DFT results

r²SCAN+rVV10 gives a C atom (in a molecule with no bond to the surface; bonded to 3 H and N; one of 4 alike) of intact adsorbed Hf(NEtMe)4 on hydroxylated α-Al2O3(0001) surface with 15.3 bridging OH groups per nm² (coverage 0.73 per nm²) a smallest bonded C–H distance of 1.09 Å, a distance from C to its farthest bonded H neighbor of 1.10 Å, a carbon–nitrogen bond length of 1.46 Å and a Δz above the uppermost heavy atom of the adsorbate-free surface of 3.0 Å.
r²SCAN+rVV10 predicts that a C atom (in C4H12N2Sb; bonded to 3 H and N; one of 4 alike) of the adsorbed product of the step N-H* + Sb(NMe2)3 → N-Sb(NMe2)2* + HNMe2 on β-Si3N4(0001) with 6.0 NH2 and 6.0 NH per nm² (coverage 0.67 per nm²) (remark: the product may have lower forms) has a smallest bonded C–H distance of 1.09 Å, a distance from C to its farthest bonded H neighbor of 1.10 Å, a carbon–nitrogen bond length of 1.44 Å and a Δz above the uppermost heavy atom of the adsorbate-free surface of 2.6 Å.